Computed values

SiH3Cl adsorbed on the Ni/Si-terminated (111) surface of NiSi precovered with 1.9 Me-amd per nm², 1.54 nm² cell, Me-amd: N,N'-dimethylacetamidinate | rev-vdW-DF2 (remark: an adsorbed state may be short-lived; the search may have missed a lower arrangement of the layer) | net adsorbate charge (Bader partitioning of the electron density): -0.07 e | ΔWF on adsorption: 0.08 eV | ω_max of the adsorbate (harmonic): 2216 cm⁻¹
bare RuO2(110), ordered monolayer of the thiol C8H18S (R-SH → RS* + H*, R = octyl, H* on a surface anion), 5.1 molecules per nm², 2 per cell | optB88-vdW on rev-vdW-DF2 geometries (remark: not checked against measurements; r2SCAN+rVV10's magnetism here may be an artefact; a packing that reacted further is lower, so the layer may not last; without spin, though the layer may be magnetic) | ΔE_rxn per molecule (vs uncoated surface + gas, negative if favourable): -2.67 eV
ScAl7N8 in Cm, vanadium (V, which isn't a vacancy) on Al's site, an ordered alloy, on the 2a site with 4 N neighbours at a mean 1.91 Å, with the pure elements as reservoirs | DFT-HSE06 (remark: a hybrid suits this metal reservoir poorly; not checked against measurements) | defect formation energy at the valence band maximum (q = -2): 10.48 eV
Hf interstitial in a-Si3N4, charge +3, Fermi level at mid-gap, mean over cells' lowest sites | HSE06 on r²SCAN geometries (remark: not checked against measurements; a learned potential made the glass; the guest binds to a flaw of the glass in some cells; charge or spin leaves the guest in some cells) | dissolution energy with respect to a free Hf atom: -4.82 eV
CoSi2(111) without adsorbates, its outer trilayer consisting of one Co plane between two Si planes, Ti atom (in I3Ti; bonded to 3 I, and to 4 Si and 3 Co of the surface) of reacted TiI4 (split into I3Ti (on Co and Si) and I (on Co and Si)), coverage 0.91 per nm² | PBEsol ΔSCF on r²SCAN+rVV10 geometries (remark: its lab check passed, but had no case like this; its calibration, in a metal, may not carry over; other products may be lower; less sure for a transition metal in a compound) | BE(Ti 2p3/2) relative to the Fermi edge with single-line experimental calibration: 454.22 eV
polar Pca2_1 Hf0.5Zr0.5O2(001) slab between the (110) faces of two silver electrodes shorted together, 8 cation planes thick, ordered alloy, fcc Ag strained to fit the film, abrupt single-domain model, polarization counted from cubic fluorite, planes counted from the interface that the polarization points away from | r²SCAN+rVV10 (remark: not checked against measurements; the electrode is strained by up to 6.8%; an electrode reconstructed) | electronic density of states D(EF) in cation layer 7: 0.0013 per eV per cation | electronic density of states D(EF) in cation layer 8: 0.026 per eV per cation
the aqueous oxidation of the Si-H bond of Si(SiH3)F2-H (a cluster model of silicon) by peracetic acid with HF, 3 further explicit waters, etchant at 1 mol/L, its parts already together, multistep oxidation | PBE0-D3(BJ)/SMD//B3LYP-D4 (remark: this method missed its lab check) | Gibbs free energy of the reactant complex relative to the separated reactants at 25 °C: 23.9 kJ/mol | free energy of the adduct intermediate relative to the isolated reactants at 25 °C: 33.7 kJ/mol | ΔG‡ of TS2 for H transfer with O–H formation, Si–H cleavage and O–O cleavage at 25 °C, measured from the separated reactants: 58.4 kJ/mol | relative free energy of the product complex (PC) at 25 °C, with the sum of the isolated reactants set to zero: -439.5 kJ/mol
the reaction TaBr5(g) + 9/2 SiH2Cl2(g) → TaSi2(s) + 5/2 SiBr2(g) + 9 HCl(g) | r²SCAN+rVV10//rev-vdW-DF2 (remark: this method missed its lab check, putting depositions too far uphill) | reaction energy without zero-point or thermal corrections: 9.97 eV | thermodynamic driving force as ΔG of reaction at 200 °C, each gas at 1 bar: 5.88 eV | thermodynamic driving force as ΔG of reaction at 300 °C, each gas at 1 bar: 5.09 eV | thermodynamic driving force as ΔG of reaction at 400 °C, each gas at 1 bar: 4.29 eV
amorphous phase of In-Ga-Zn-O with 3:2:1 cation stoichiometry, Zn atom (bonded to 5 O; 2.94 Å from the defect) at an O vacancy (charge 0; the missing O was bonded to 2 In, 1 Ga and 1 Zn; nearest metals Ga at 1.5 Å, In at 2.1 Å, In at 2.6 Å, Zn at 2.9 Å and Zn at 3.0 Å) | DFT-r2SCAN (remark: such values missed their lab check; a learned potential made the glass) | C_Q (e²qQ/h) of ⁶⁷Zn: 30.5 MHz | ηQ: 0.47
amorphous phase of In-Ga-Zn-O with 5:1:6 cation stoichiometry, Zn atom (bonded to 4 O; 3.45 Å from the defect) at an O vacancy holding one H (charge +1; as H on metal; the missing O was bonded to 3 In; nearest metals In at 2.1 Å, In at 2.3 Å, In at 2.5 Å, Zn at 3.4 Å and In at 3.5 Å) | DFT-r2SCAN (remark: such values missed their lab check; a learned potential made the glass) | C_Q (e²qQ/h) of ⁶⁷Zn: 18.9 MHz | ηQ: 0.50
clean Rh(111), band of the in-plane vibration of H bonded to three Rh (mixed with the up-and-down vibration of H bonded to three Rh; the higher in wavenumber of 2 such; one mode per cell) at the reacting site after the step SiH2Cl* → SiH2* + Cl* (earlier: SiH2Cl2 dissociates at its bond to Cl), 1.0 nm² cell | r²SCAN+rVV10 (remark: the product may have lower forms) | assigned motion's contribution to the vibrational band: 74 %
amorphous phase of In-Ga-Zn-O with 2:1:3 cation stoichiometry, Zn atom (bonded to 4 O; 2.91 Å from the defect) at interstitial H (charge +1; as a hydroxyl; nearest metals In at 2.5 Å, In at 2.7 Å, In at 2.8 Å, Zn at 2.9 Å and Zn at 3.1 Å) | DFT-r2SCAN (remark: such values missed their lab check; a learned potential made the glass) | C_Q (e²qQ/h) of ⁶⁷Zn: 32.1 MHz | ηQ: 0.22
bare AlN(10-10), C atom (bonded to 3 H and C; C-C 1.52 Å) of intact adsorbed SiH3(NiPr2), coverage 1.08 per nm² | r²SCAN+rVV10 (remark: at best metastable, as a reacted form is lower) | C-H bond distance: 1.09 Å | height h above the top non-H atom of the adsorbate-free slab: 2.9 Å
hexagonal La2O3 in P-3m1, trigonal, Al–Al complex (Al_La–Al_La), charge +1, spin 1/2, about C1 symmetry, nucleus: Al with 4 O at 1.77 to 1.86 Å and 1 Al at 2.65 Å, part of the defect, 5.96 Å from the atom with the most spin | DFT-HSE06 (remark: the isotropic part lacks core polarization) | aluminum-27 A-tensor principal value closest to zero: -0.12 MHz | principal ²⁷Al hyperfine coupling of second-largest magnitude: -0.14 MHz | aluminum-27 A-tensor principal value with the largest magnitude: 0.15 MHz
H/Si0.5Ge0.5(100)-(2×1) with 1 H on every dimer atom, reaction Si-H* + Sn(NMe2)4 → Si-Sn(NMe2)3* + HNMe2 (ligand exchange on a hydrogen-ended surface), 1.22 nm² cell | RPBE//r²SCAN+rVV10 (remark: not checked against measurements; includes a rearrangement after desorption; one random arrangement of the alloy; the saddle may be that of another motion) | overall energy barrier including desorption (largest rise from any state to a later one): 1.02 eV
Ni(tmeda)Cl2 + OH → Ni(CH3N(CH2)CH2CH2N(CH3)CH3)Cl2 + H2O in the gas phase, tmeda: tetramethylethylenediamine | transition-state theory with Eckart tunneling on r²SCAN-D4//ωB97X-D3(BJ) (ωB97X-V for some structures) (remark: not checked against measurements; spin-contaminated) | log10 of the high-pressure-limit rate constant (cm³ molecule⁻¹ s⁻¹) at 100 °C: -9.3 | log10 of the high-pressure-limit rate constant (cm³ molecule⁻¹ s⁻¹) at 200 °C: -9.4 | log10 of the high-pressure-limit rate constant (cm³ molecule⁻¹ s⁻¹) at 300 °C: -9.9 | log10 of the high-pressure-limit rate constant (cm³ molecule⁻¹ s⁻¹) at 400 °C: -10.4
Al3Zr in I4/mmm, interstitial C next to a vacancy of Zr, D023 structure | RPBE + defect scattering theory (remark: not checked against measurements; another form has nearly the same energy) | Δρ0,avg/c in the dilute limit: 38.7 μΩ cm per at.%
alpha-Al2O3 in R-3c, rhombohedral, Zn–Cu complex (Zn_Al–Cu_i), in its lowest form at each charge | DFT-HSE06 (remark: not checked against measurements) | relaxation volume in charge state 0: 16.0 Å³ | rate of change of formation energy with (001) in-plane biaxial tensile strain at charge 0: -371 meV/% | dE_f/dε (uniaxial stress ∥ [100], tensile ε > 0, q = 0): -130 meV/%
HfSiO4 in I41/amd, Zn on Hf's site, charge -1, spin 1/2, about Cs symmetry, nucleus: Hf with 8 O at 2.08 to 2.30 Å, 2.16 Å from the atom with the most spin | DFT-HSE06 (remark: this charge is never the stable one; the isotropic part lacks core polarization) | smallest-magnitude principal value of the ¹⁷⁷Hf hyperfine tensor: -14.5 MHz | intermediate-magnitude principal value of the ¹⁷⁷Hf hyperfine tensor: -14.8 MHz | largest-magnitude principal value of the ¹⁷⁷Hf hyperfine tensor: -15.8 MHz
Ge(100)-(2×1):H with H–Ge–Ge–H dimers, Cl atom (in Cl2MoO2; bonded to Mo; one of 2 alike) of reacted MoO2Cl2 (inserted into a surface Ge-Ge bond), coverage 0.78 per nm² | r²SCAN+rVV10 (remark: other products may be lower) | Cl-Mo bond distance: 2.35 Å | height h above the top non-H atom of the adsorbate-free slab: 2.8 Å
O vacancy with 2 added H atoms near the amorphous ZrO2/amorphous Al2O3 interface, 0.1 Å into the amorphous Al2O3 from interface 1 | DFT-HSE06 (remark: one site in one model; a metastable level; the glass itself may hold the carrier; this method missed its lab check) | (+2/+1) charge transition level above the a-ZrO2 VBM: 4.37 eV
alpha-cristobalite SiO2 (101) surface carrying 4.9 × 10¹⁴ single silanols/cm², band of the Hf-O stretch of O bonded to B and Hf (one mode per cell) at the reacting site after the step B-O-H* + HfCl4 → B-O-HfCl3* + HCl (earlier: BCl3 binds at O-H and loses Cl as HCl, then H2O replaces the grafted group's Cl with OH, releasing HCl (twice)), 1.6 nm² cell | DFT-PBEsol (remark: not checked against measurements; the product may have lower forms; less sure, as it couples to atoms that were held) | infrared band strength per cell for out-of-plane polarisation: 82 km/mol
diamond (C), substitutional Ba dopant, charge +2, 2 unpaired electrons | DFT-r2SCAN | on-site force constant of Ba along the softest direction: 30.5 eV/Å² | middle eigenvalue of the on-site force-constant matrix of Ba: 30.5 eV/Å² | Ba self-force constant along the stiffest principal axis: 31.8 eV/Å²
O vacancy near the amorphous Al2O3/β-Ga2O3(-201) interface, 3.1 Å into the amorphous Al2O3 from interface 1 | DFT-r2SCAN (remark: one site in one model; one charge is only metastable; a lower structure may be missing; the same calculation in HSE06 missed its lab check) | defect transition energy (+2/+1) measured upward from the top of the β-Ga2O3 valence band: 4.22 eV | defect transition energy (+2/0) measured upward from the top of the β-Ga2O3 valence band: 3.85 eV